Relaxed structures from a DFT study of SiH2Cl2 adsorbed on bare IrO2(110)

They can include metastable forms and reference structures, such as a clean host or a free molecule. Learned potentials proposed many of the starting structures, and made any amorphous part.

A slab (Cl2H2Ir36O72Si), relaxed in r2SCAN+rVV10 with the first 36 atoms held:
113
Lattice="11.395 0 0 -4.3741 10.5221 0 0 0 30" pbc="T T F"
O 0 0 5
O 8.767 1.754 5
O 6.139 3.507 5
O 3.51 5.261 5
O 0.882 7.015 5
O -1.746 8.768 5
O 2.398 0.747 6.21
Ir 4.383 0.877 6.21
Ir 10.081 0.877 6.21
O 6.369 1.006 6.21
O -0.23 2.501 6.21
Ir 1.755 2.631 6.21
Ir 7.453 2.631 6.21
O 3.741 2.76 6.21
O 8.537 4.255 6.21
Ir -0.873 4.384 6.21
Ir 4.824 4.384 6.21
O 1.113 4.513 6.21
O 5.908 6.008 6.21
Ir 2.196 6.138 6.21
Ir 7.894 6.138 6.21
O -1.516 6.267 6.21
O 3.28 7.762 6.21
Ir -0.432 7.891 6.21
Ir 5.266 7.891 6.21
O 7.251 8.021 6.21
O 0.652 9.516 6.21
Ir -3.06 9.645 6.21
Ir 2.638 9.645 6.21
O 4.623 9.774 6.21
O 0 0 7.419
O 8.767 1.754 7.419
O 6.139 3.507 7.419
O 3.51 5.261 7.419
O 0.882 7.015 7.419
O -1.746 8.768 7.419
O 4.241 0.669 8.122
O 1.617 2.419 8.123
O -0.988 4.207 8.124
O 7.767 5.956 8.128
O 5.156 7.722 8.137
O 2.516 9.464 8.125
O 6.736 1.561 9.276
Ir 3.025 1.689 9.341
O 4.11 3.315 9.274
Ir 0.402 3.44 9.339
O 1.485 5.067 9.277
Ir 9.164 5.195 9.335
O -1.15 6.819 9.28
O 7.616 8.569 9.297
O 4.992 10.323 9.293
Ir 1.276 10.459 9.335
O 1.94 0.062 9.448
Ir 8.721 1.683 9.369
O -0.687 1.816 9.442
Ir 6.095 3.442 9.363
O 8.083 3.567 9.426
Ir 3.466 5.196 9.364
O 5.45 5.327 9.417
Ir 0.838 6.948 9.367
Ir 6.532 6.955 9.362
O 2.826 7.082 9.428
Ir -1.793 8.699 9.368
Ir 3.917 8.703 9.352
O 0.193 8.832 9.44
Ir 6.974 10.453 9.371
O 4.442 0.967 10.555
O 1.812 2.716 10.559
O -0.816 4.463 10.55
O 7.894 6.099 10.559
O 5.254 7.906 10.6
O 2.677 9.714 10.551
O 8.661 1.596 11.322
O 6.036 3.34 11.311
O 3.397 5.097 11.313
O 0.774 6.859 11.317
O -1.84 8.621 11.316
O 6.921 10.383 11.32
O 5.808 5.821 12.374
Ir 2.537 9.491 12.447
O 2.306 0.607 12.518
Ir 4.282 0.723 12.459
O -0.336 2.355 12.505
Ir 1.646 2.475 12.466
O 8.441 4.092 12.506
Ir -0.981 4.23 12.451
Ir 4.718 4.216 12.533
Ir 2.083 5.977 12.544
Ir 7.79 5.982 12.495
O 3.146 7.608 12.464
O 7.17 7.877 12.522
O 0.553 9.368 12.499
Ir -3.147 9.514 12.534
Ir 9.973 0.728 12.553
O 6.271 0.849 12.601
Ir 7.35 2.477 12.55
O 3.631 2.605 12.611
O 1.003 4.358 12.605
O -1.613 6.115 12.603
Ir -0.533 7.74 12.55
Ir 5.155 7.695 12.642
O 4.506 9.627 12.676
O 8.688 1.641 13.718
O 6.032 3.361 13.703
O 3.447 5.159 13.71
O 0.8 6.888 13.712
O -1.834 8.654 13.708
O 6.966 10.444 13.705
H 4.587 7.018 13.973
Cl 7.418 6.056 14.866
Si 5.996 7.701 14.885
H 6.797 8.876 15.227
Cl 4.808 7.271 16.487

A slab (Cl2H2Ir36O72Si), relaxed in r2SCAN+rVV10 with the first 36 atoms held:
113
Lattice="11.395 0 0 -4.3741 10.5221 0 0 0 30" pbc="T T F"
O 0 0 5
O 8.767 1.754 5
O 6.139 3.507 5
O 3.51 5.261 5
O 0.882 7.015 5
O -1.746 8.768 5
O 2.398 0.747 6.21
Ir 4.383 0.877 6.21
Ir 10.081 0.877 6.21
O 6.369 1.006 6.21
O -0.23 2.501 6.21
Ir 1.755 2.631 6.21
Ir 7.453 2.631 6.21
O 3.741 2.76 6.21
O 8.537 4.255 6.21
Ir -0.873 4.384 6.21
Ir 4.824 4.384 6.21
O 1.113 4.513 6.21
O 5.908 6.008 6.21
Ir 2.196 6.138 6.21
Ir 7.894 6.138 6.21
O -1.516 6.267 6.21
O 3.28 7.762 6.21
Ir -0.432 7.891 6.21
Ir 5.266 7.891 6.21
O 7.251 8.021 6.21
O 0.652 9.516 6.21
Ir -3.06 9.645 6.21
Ir 2.638 9.645 6.21
O 4.623 9.774 6.21
O 0 0 7.419
O 8.767 1.754 7.419
O 6.139 3.507 7.419
O 3.51 5.261 7.419
O 0.882 7.015 7.419
O -1.746 8.768 7.419
O 4.259 0.699 8.129
O 1.638 2.447 8.129
O -0.992 4.201 8.125
O 7.754 5.932 8.123
O 5.129 7.684 8.123
O 2.513 9.465 8.125
O 6.737 1.564 9.289
O 4.109 3.312 9.295
Ir 0.402 3.445 9.344
O 1.486 5.068 9.289
Ir 9.165 5.203 9.337
O -1.144 6.827 9.28
Ir 6.539 6.955 9.34
O 7.624 8.58 9.278
Ir 3.914 8.707 9.337
O 4.997 10.333 9.28
Ir 1.28 10.463 9.344
O 1.943 0.067 9.419
Ir 3.027 1.691 9.352
Ir 8.724 1.692 9.368
O -0.687 1.823 9.427
Ir 6.095 3.444 9.371
O 8.082 3.576 9.441
Ir 3.468 5.197 9.371
O 5.454 5.328 9.446
Ir 0.841 6.952 9.368
O 2.827 7.082 9.441
Ir -1.787 8.707 9.365
O 0.2 8.835 9.427
Ir 6.979 10.461 9.365
O -0.82 4.474 10.549
O 2.699 9.729 10.549
O 4.381 0.869 10.575
O 1.748 2.626 10.575
O 7.956 6.232 10.555
O 5.328 7.986 10.555
O 8.675 1.617 11.32
O 6.05 3.373 11.323
O 3.42 5.129 11.323
O 0.79 6.878 11.32
O -1.838 8.629 11.318
O 6.927 10.385 11.318
Ir -0.977 4.244 12.449
Ir 2.547 9.496 12.449
O 2.299 0.601 12.468
Ir 4.295 0.732 12.509
Ir 9.983 0.733 12.549
O -0.346 2.367 12.496
Ir 1.654 2.494 12.509
O 8.44 4.119 12.53
Ir 4.736 4.253 12.545
O 5.819 5.876 12.531
Ir 7.796 5.997 12.463
O 3.19 7.621 12.53
Ir -0.528 7.747 12.549
Ir 5.171 7.748 12.463
O 0.571 9.358 12.496
Ir -3.155 9.505 12.545
O 6.288 0.86 12.579
Ir 7.361 2.487 12.551
O 3.652 2.628 12.59
O 1.007 4.384 12.579
Ir 2.097 5.999 12.551
O -1.611 6.126 12.598
O 7.159 7.884 12.594
O 4.528 9.633 12.598
O 8.689 1.635 13.719
O 6.058 3.384 13.723
O 3.427 5.14 13.723
O 0.801 6.898 13.719
O -1.833 8.642 13.714
O 6.936 10.395 13.714
Cl 4.263 0.542 14.933
Cl 1.493 2.392 14.933
H 4.233 3.495 15.261
Si 3.455 2.329 15.658
H 3.285 2.076 17.097

A slab (Cl2H2Ir36O72Si), relaxed in r2SCAN+rVV10 with the first 36 atoms held:
113
Lattice="11.395 0 0 -4.3741 10.5221 0 0 0 30" pbc="T T F"
O 0 0 5
O 8.767 1.754 5
O 6.139 3.507 5
O 3.51 5.261 5
O 0.882 7.015 5
O -1.746 8.768 5
O 2.398 0.747 6.21
Ir 4.383 0.877 6.21
Ir 10.081 0.877 6.21
O 6.369 1.006 6.21
O -0.23 2.501 6.21
Ir 1.755 2.631 6.21
Ir 7.453 2.631 6.21
O 3.741 2.76 6.21
O 8.537 4.255 6.21
Ir -0.873 4.384 6.21
Ir 4.824 4.384 6.21
O 1.113 4.513 6.21
O 5.908 6.008 6.21
Ir 2.196 6.138 6.21
Ir 7.894 6.138 6.21
O -1.516 6.267 6.21
O 3.28 7.762 6.21
Ir -0.432 7.891 6.21
Ir 5.266 7.891 6.21
O 7.251 8.021 6.21
O 0.652 9.516 6.21
Ir -3.06 9.645 6.21
Ir 2.638 9.645 6.21
O 4.623 9.774 6.21
O 0 0 7.419
O 8.767 1.754 7.419
O 6.139 3.507 7.419
O 3.51 5.261 7.419
O 0.882 7.015 7.419
O -1.746 8.768 7.419
O 4.251 0.666 8.121
O 1.633 2.459 8.121
O -0.985 4.242 8.132
O 7.78 5.964 8.134
O 5.17 7.725 8.132
O 2.503 9.439 8.124
O 6.743 1.566 9.267
Ir 3.034 1.695 9.326
O 4.113 3.322 9.272
Ir 0.391 3.451 9.339
O 1.474 5.075 9.296
O -1.151 6.821 9.316
O 7.631 8.569 9.296
Ir 3.911 8.707 9.339
O 4.995 10.331 9.271
Ir 1.288 10.464 9.341
O 1.949 0.069 9.436
Ir 8.726 1.691 9.357
O -0.683 1.818 9.413
Ir 6.097 3.446 9.358
O 8.082 3.574 9.415
Ir 3.462 5.205 9.36
Ir 9.157 5.203 9.363
O 5.451 5.33 9.422
Ir 6.552 6.944 9.36
Ir 0.835 6.956 9.383
O 2.821 7.088 9.444
Ir -1.779 8.707 9.373
Ir 6.981 10.453 9.353
O 0.203 8.84 9.456
O 4.444 0.977 10.547
O 1.818 2.72 10.528
O -0.886 4.38 10.583
O 7.884 6.099 10.607
O 5.309 7.958 10.561
O 2.703 9.73 10.558
O 8.659 1.603 11.304
O 6.049 3.357 11.308
O 3.427 5.133 11.313
O -1.831 8.648 11.343
O 6.891 10.348 11.291
O 0.777 6.869 11.362
O -0.317 2.28 12.4
Ir 1.666 2.435 12.413
O 2.304 0.585 12.521
Ir 4.295 0.724 12.457
Ir 9.951 0.698 12.523
Ir 7.351 2.473 12.541
Ir -0.961 4.143 12.518
O 8.424 4.086 12.525
Ir 4.729 4.208 12.536
O 1.035 4.299 12.542
O 5.784 5.847 12.462
Ir 5.147 7.719 12.459
Ir -3.215 9.52 12.528
Ir 2.538 9.483 12.471
O 6.282 0.855 12.56
O 3.638 2.601 12.566
Ir 2.121 5.916 12.551
Ir 7.749 5.973 12.608
O 3.164 7.591 12.589
Ir -0.507 7.817 12.557
O 7.124 7.873 12.587
O 0.578 9.407 12.598
O 4.517 9.598 12.597
O -1.582 6.105 12.96
O 8.677 1.602 13.701
O 6.023 3.325 13.7
O 3.427 5.079 13.713
O 6.918 10.41 13.697
O 0.723 6.681 13.925
O -1.832 8.796 13.85
Si -0.708 6.098 14.455
H -2.289 8.248 14.507
Cl -0.823 4.056 14.947
Cl 7.61 6.018 14.911
H -1.131 6.864 15.621

A slab (Cl2H2Ir36O72Si), relaxed in rev-vdW-DF2 with the first 36 atoms held:
113
Lattice="11.4679 0 0 -4.4021 10.5894 0 0 0 30.192" pbc="T T F"
O 0 0 5.032
O 8.823 1.765 5.032
O 6.178 3.529 5.032
O 3.533 5.295 5.032
O 0.888 7.06 5.032
O -1.757 8.824 5.032
O 2.413 0.752 6.25
Ir 4.411 0.883 6.25
Ir 10.146 0.883 6.25
O 6.41 1.012 6.25
O -0.232 2.517 6.25
Ir 1.766 2.648 6.25
Ir 7.501 2.648 6.25
O 3.765 2.778 6.25
O 8.592 4.282 6.25
Ir -0.879 4.412 6.25
Ir 4.855 4.412 6.25
O 1.12 4.542 6.25
O 5.946 6.046 6.25
Ir 2.21 6.177 6.25
Ir 7.944 6.177 6.25
O -1.526 6.307 6.25
O 3.301 7.812 6.25
Ir -0.435 7.941 6.25
Ir 5.3 7.941 6.25
O 7.297 8.072 6.25
O 0.656 9.577 6.25
Ir -3.08 9.707 6.25
Ir 2.655 9.707 6.25
O 4.653 9.837 6.25
O 0 0 7.467
O 8.823 1.765 7.467
O 6.178 3.529 7.467
O 3.533 5.295 7.467
O 0.888 7.06 7.467
O -1.757 8.824 7.467
O 4.246 0.649 8.2
O 1.613 2.405 8.2
O -1.03 4.173 8.192
O 7.781 5.936 8.188
O 5.138 7.699 8.188
O 2.491 9.475 8.192
O 6.766 1.554 9.334
O 4.121 3.313 9.342
O 1.482 5.08 9.334
O -1.164 6.85 9.325
O 7.659 8.615 9.322
O 5.014 10.379 9.325
Ir 3.033 1.682 9.424
Ir 8.766 1.682 9.43
Ir 0.39 3.447 9.414
Ir 6.121 3.446 9.433
Ir 3.477 5.21 9.433
Ir 9.21 5.215 9.404
Ir 0.833 6.976 9.43
Ir 6.567 6.978 9.405
Ir -1.812 8.742 9.427
Ir 3.924 8.742 9.404
Ir 1.276 10.508 9.414
Ir 7.01 10.508 9.427
O 1.94 0.044 9.506
O -0.706 1.812 9.514
O 8.119 3.578 9.525
O 5.475 5.341 9.529
O 2.831 7.106 9.525
O 0.187 8.869 9.514
O -0.834 4.495 10.621
O 7.997 6.258 10.626
O 5.353 8.022 10.626
O 2.713 9.78 10.621
O 4.411 0.873 10.655
O 1.757 2.644 10.655
O 8.706 1.595 11.398
O 6.068 3.364 11.399
O 3.421 5.13 11.399
O 0.774 6.887 11.398
O -1.873 8.647 11.394
O 6.945 10.415 11.394
O 2.291 0.57 12.547
Ir -1.011 4.235 12.545
Ir 2.54 9.517 12.545
Ir 4.299 0.698 12.597
Ir 10.021 0.7 12.634
O -0.374 2.35 12.593
Ir 1.638 2.474 12.597
Ir 7.383 2.466 12.638
O 8.47 4.114 12.642
Ir 4.743 4.245 12.63
O 5.834 5.881 12.643
Ir 2.087 6 12.638
Ir 7.821 5.998 12.561
O 3.19 7.637 12.642
Ir -0.557 7.758 12.634
Ir 5.18 7.76 12.561
O 0.556 9.382 12.593
Ir -3.201 9.526 12.628
O 6.303 0.823 12.683
O 3.648 2.605 12.689
O 0.984 4.372 12.683
O -1.65 6.124 12.704
O 7.177 7.893 12.699
O 4.53 9.653 12.704
O 8.72 1.608 13.813
O 6.069 3.366 13.817
O 3.423 5.132 13.817
O 0.781 6.906 13.813
O -1.868 8.663 13.805
O 6.958 10.426 13.805
Cl 4.251 0.492 15.031
Cl 1.468 2.35 15.031
H 4.228 3.469 15.363
Si 3.445 2.295 15.767
H 3.268 2.032 17.212

A slab (Cl2H2Ir36O72Si), relaxed in vdW-DF2 with the first 36 atoms held:
113
Lattice="11.7722 0 0 -4.5189 10.8703 0 0 0 30.993" pbc="T T F"
O 0 0 5.166
O 9.057 1.812 5.166
O 6.342 3.623 5.166
O 3.626 5.435 5.166
O 0.911 7.247 5.166
O -1.804 9.058 5.166
O 2.477 0.772 6.416
Ir 4.528 0.906 6.416
Ir 10.415 0.906 6.416
O 6.58 1.039 6.416
O -0.238 2.584 6.416
Ir 1.813 2.718 6.416
Ir 7.7 2.718 6.416
O 3.865 2.851 6.416
O 8.82 4.396 6.416
Ir -0.902 4.529 6.416
Ir 4.984 4.529 6.416
O 1.15 4.662 6.416
O 6.104 6.207 6.416
Ir 2.269 6.341 6.416
Ir 8.155 6.341 6.416
O -1.566 6.474 6.416
O 3.389 8.019 6.416
Ir -0.446 8.152 6.416
Ir 5.44 8.152 6.416
O 7.491 8.287 6.416
O 0.674 9.831 6.416
Ir -3.161 9.964 6.416
Ir 2.725 9.964 6.416
O 4.776 10.098 6.416
O 0 0 7.665
O 9.057 1.812 7.665
O 6.342 3.623 7.665
O 3.626 5.435 7.665
O 0.911 7.247 7.665
O -1.804 9.058 7.665
O 4.383 0.701 8.426
O 1.68 2.504 8.426
O -1.034 4.318 8.416
O 8.015 6.132 8.411
O 5.301 7.943 8.411
O 2.58 9.761 8.416
O 6.957 1.61 9.605
O 4.242 3.417 9.613
O 1.531 5.23 9.605
O -1.185 7.046 9.597
O 7.873 8.858 9.596
O 5.157 10.669 9.597
Ir 3.126 1.745 9.685
Ir 9.011 1.744 9.687
Ir 0.411 3.557 9.673
Ir 6.296 3.555 9.688
Ir 3.581 5.367 9.688
Ir 9.466 5.37 9.663
Ir 0.867 7.178 9.687
Ir 6.753 7.181 9.664
Ir -1.848 8.991 9.684
Ir 4.04 8.991 9.663
Ir 1.323 10.804 9.673
Ir 7.208 10.803 9.684
O 2.005 0.064 9.752
O -0.712 1.879 9.758
O 8.348 3.691 9.765
O 5.633 5.502 9.768
O 2.919 7.313 9.765
O 0.204 9.123 9.758
O -0.861 4.608 10.918
O 8.204 6.417 10.922
O 5.491 8.227 10.922
O 2.781 10.032 10.918
O 4.54 0.909 10.951
O 1.812 2.729 10.951
O 8.963 1.674 11.71
O 6.257 3.493 11.709
O 3.538 5.306 11.709
O 0.82 7.108 11.71
O -1.898 8.912 11.705
O 7.154 10.727 11.705
O 2.378 0.624 12.91
Ir 4.439 0.757 12.936
Ir 1.71 2.579 12.936
Ir -1.009 4.387 12.899
Ir 8.056 6.197 12.914
Ir 5.344 8.006 12.914
Ir 2.634 9.811 12.899
Ir 10.314 0.759 12.988
O 6.497 0.886 13.036
O -0.354 2.452 12.963
Ir 7.605 2.572 12.991
O 3.773 2.714 13.024
O 8.723 4.262 13.006
Ir 4.895 4.397 12.98
O 1.039 4.528 13.036
O 6.016 6.075 13.006
Ir 2.17 6.199 12.991
O 3.301 7.88 13.006
Ir -0.544 8.004 12.988
O 0.596 9.673 12.963
Ir -3.259 9.818 12.981
O -1.666 6.327 13.061
O 7.394 8.142 13.057
O 4.678 9.949 13.061
O 8.975 1.686 14.189
O 6.25 3.491 14.191
O 3.539 5.3 14.191
O 0.827 7.123 14.189
O -1.891 8.932 14.182
O 7.17 10.741 14.182
Cl 4.393 0.579 15.528
Cl 1.562 2.468 15.528
H 4.323 3.539 15.876
Si 3.547 2.377 16.283
H 3.385 2.134 17.72

A slab (Cl2H2Ir36O72Si), relaxed in rev-vdW-DF2 with the first 36 atoms held:
113
Lattice="11.4679 0 0 -4.4021 10.5894 0 0 0 30.192" pbc="T T F"
O 0 0 5.032
O 8.823 1.765 5.032
O 6.178 3.529 5.032
O 3.533 5.295 5.032
O 0.888 7.06 5.032
O -1.757 8.824 5.032
O 2.413 0.752 6.25
Ir 4.411 0.883 6.25
Ir 10.146 0.883 6.25
O 6.41 1.012 6.25
O -0.232 2.517 6.25
Ir 1.766 2.648 6.25
Ir 7.501 2.648 6.25
O 3.765 2.778 6.25
O 8.592 4.282 6.25
Ir -0.879 4.412 6.25
Ir 4.855 4.412 6.25
O 1.12 4.542 6.25
O 5.946 6.046 6.25
Ir 2.21 6.177 6.25
Ir 7.944 6.177 6.25
O -1.526 6.307 6.25
O 3.301 7.812 6.25
Ir -0.435 7.941 6.25
Ir 5.3 7.941 6.25
O 7.297 8.072 6.25
O 0.656 9.577 6.25
Ir -3.08 9.707 6.25
Ir 2.655 9.707 6.25
O 4.653 9.837 6.25
O 0 0 7.467
O 8.823 1.765 7.467
O 6.178 3.529 7.467
O 3.533 5.295 7.467
O 0.888 7.06 7.467
O -1.757 8.824 7.467
O 4.252 0.632 8.186
O 1.601 2.416 8.187
O -1.044 4.196 8.202
O 7.786 5.931 8.206
O 5.165 7.71 8.199
O 2.494 9.459 8.189
O 6.771 1.552 9.311
O 4.124 3.321 9.316
O 1.468 5.085 9.338
O 7.665 8.599 9.339
O 5.013 10.373 9.314
Ir 3.037 1.682 9.392
Ir 8.766 1.677 9.419
Ir 0.38 3.448 9.408
Ir 6.12 3.445 9.421
Ir 3.468 5.216 9.422
Ir 9.2 5.213 9.434
O -1.174 6.841 9.36
Ir 0.824 6.978 9.444
Ir 6.576 6.966 9.43
Ir -1.806 8.738 9.435
Ir 3.92 8.739 9.407
Ir 1.281 10.507 9.406
Ir 7.012 10.496 9.415
O 1.946 0.044 9.521
O -0.703 1.804 9.502
O 8.116 3.57 9.504
O 5.469 5.339 9.512
O 2.822 7.109 9.53
O 0.188 8.873 9.54
O 4.462 0.964 10.618
O 1.828 2.729 10.599
O 5.334 8.004 10.633
O 2.706 9.775 10.629
O -0.888 4.406 10.661
O 7.925 6.131 10.689
O 8.69 1.571 11.38
O 6.061 3.339 11.385
O 3.425 5.13 11.391
O 0.758 6.878 11.438
O -1.866 8.666 11.419
O 6.914 10.375 11.368
O -0.337 2.254 12.502
Ir 1.656 2.407 12.507
O 2.296 0.549 12.627
Ir 4.298 0.685 12.555
Ir 9.99 0.66 12.608
Ir 7.373 2.448 12.624
Ir -0.987 4.13 12.6
O 8.457 4.075 12.602
Ir 4.732 4.194 12.622
O 1.02 4.281 12.64
O 5.795 5.85 12.568
Ir 2.108 5.914 12.636
Ir 5.15 7.73 12.554
Ir -0.534 7.829 12.642
Ir -3.26 9.54 12.613
Ir 2.526 9.502 12.57
O 6.294 0.816 12.671
O 3.635 2.571 12.672
Ir 7.774 5.973 12.694
O 3.158 7.602 12.694
O 7.138 7.883 12.688
O 0.557 9.428 12.706
O 4.514 9.616 12.703
O -1.617 6.104 13.031
O 8.71 1.575 13.793
O 6.041 3.31 13.793
O 3.423 5.071 13.807
O 6.935 10.435 13.79
O -1.873 8.807 13.943
O 0.701 6.684 14.011
Si -0.742 6.095 14.552
H -2.341 8.244 14.597
Cl -0.863 4.036 15.042
Cl 7.673 6.014 15.01
H -1.143 6.87 15.731

A slab (Cl2H2Ir36O72Si), relaxed in vdW-DF2 with the first 36 atoms held:
113
Lattice="11.7722 0 0 -4.5189 10.8703 0 0 0 30.993" pbc="T T F"
O 0 0 5.166
O 9.057 1.812 5.166
O 6.342 3.623 5.166
O 3.626 5.435 5.166
O 0.911 7.247 5.166
O -1.804 9.058 5.166
O 2.477 0.772 6.416
Ir 4.528 0.906 6.416
Ir 10.415 0.906 6.416
O 6.58 1.039 6.416
O -0.238 2.584 6.416
Ir 1.813 2.718 6.416
Ir 7.7 2.718 6.416
O 3.865 2.851 6.416
O 8.82 4.396 6.416
Ir -0.902 4.529 6.416
Ir 4.984 4.529 6.416
O 1.15 4.662 6.416
O 6.104 6.207 6.416
Ir 2.269 6.341 6.416
Ir 8.155 6.341 6.416
O -1.566 6.474 6.416
O 3.389 8.019 6.416
Ir -0.446 8.152 6.416
Ir 5.44 8.152 6.416
O 7.491 8.287 6.416
O 0.674 9.831 6.416
Ir -3.161 9.964 6.416
Ir 2.725 9.964 6.416
O 4.776 10.098 6.416
O 0 0 7.665
O 9.057 1.812 7.665
O 6.342 3.623 7.665
O 3.626 5.435 7.665
O 0.911 7.247 7.665
O -1.804 9.058 7.665
O 4.396 0.695 8.408
O 1.672 2.523 8.408
O -1.039 4.357 8.429
O 8.022 6.133 8.438
O 5.332 7.957 8.426
O 2.592 9.754 8.413
O 6.968 1.619 9.585
Ir 3.136 1.754 9.649
O 4.25 3.434 9.589
O 1.525 5.246 9.612
O -1.186 7.051 9.635
O 7.886 8.853 9.613
O 5.162 10.673 9.588
Ir 9.017 1.75 9.675
O -0.703 1.882 9.742
Ir 0.408 3.569 9.665
Ir 6.301 3.564 9.677
O 8.352 3.696 9.748
Ir 3.579 5.382 9.677
Ir 9.463 5.383 9.701
Ir 0.866 7.191 9.701
Ir 6.774 7.178 9.697
Ir -1.835 8.999 9.689
Ir 4.044 8.997 9.666
Ir 1.334 10.813 9.663
Ir 7.215 10.802 9.669
O 2.016 0.074 9.757
O 5.636 5.509 9.755
O 2.918 7.326 9.768
O 0.213 9.137 9.776
O 4.588 0.998 10.91
O 1.881 2.807 10.89
O 5.48 8.223 10.933
O 2.783 10.042 10.923
O -0.89 4.558 10.958
O 8.165 6.326 10.995
O 8.954 1.665 11.69
O 6.257 3.479 11.696
O 3.549 5.319 11.704
O -1.881 8.948 11.729
O 7.129 10.699 11.677
O 0.816 7.115 11.755
O -0.31 2.369 12.847
Ir 4.453 0.766 12.904
Ir 1.741 2.531 12.853
Ir -0.974 4.287 12.94
O 5.991 6.061 12.917
Ir 5.33 7.995 12.909
Ir 2.637 9.813 12.921
O 2.392 0.629 12.976
Ir 10.292 0.737 12.959
O 6.502 0.898 13.029
Ir 7.609 2.571 12.977
O 3.773 2.699 13.033
O 8.721 4.239 12.969
Ir 4.901 4.363 12.976
O 1.089 4.45 12.993
Ir 2.21 6.126 12.993
Ir -0.502 8.109 12.981
O 0.612 9.742 13.042
Ir -3.311 9.858 12.964
Ir 8.016 6.187 13.072
O 3.286 7.861 13.059
O 7.368 8.154 13.055
O 4.674 9.93 13.067
O -1.587 6.324 13.473
O 8.982 1.676 14.168
O 6.241 3.454 14.168
O 3.558 5.261 14.184
O 7.16 10.776 14.163
O -1.867 9.133 14.321
O 0.749 6.931 14.431
Si -0.682 6.324 14.979
H -2.306 8.602 15.011
Cl 7.828 6.21 15.442
Cl -0.777 4.26 15.507
H -1.176 7.09 16.112
